Computed values

compound & space group & theory & remark & heat of formation [eV atom⁻¹] \\
\hline
La$_{2}$Pb$_{2}$SO$_{3}$Cl$_{2}$ & Pm, No. 6 & DFT (LDA) & doubtful: it includes the strain energy of another functional's geometry & -2.28 \\
NaLaSe$_{2}$ & R-3m, No. 166 & r2SCAN+D3(BJ) & - & -2.04 \\